HSE06 on r²SCAN geometries predicts that an H atom (of a hydroxyl; nearest O at 0.986 and 1.85 Å; its O has Zn at 2.12 Å (which has 4 O), In at 2.17 Å (5 O), In at 2.21 Å (6 O)) at interstitial H (charge +1; as a hydroxyl; nearest metals In at 2.5 Å, Zn at 2.6 Å, In at 2.6 Å, Zn at 2.7 Å and Ga at 2.9 Å) in amorphous InGaZnO4 of low density (5.53 g/cm³) (remark: such values missed their lab check, which had only other elements; a learned potential made the glass; includes a lasting rearrangement of the glass) has a NQCC C_Q for ²H of 0.231 MHz and a η (EFG) of 0.04.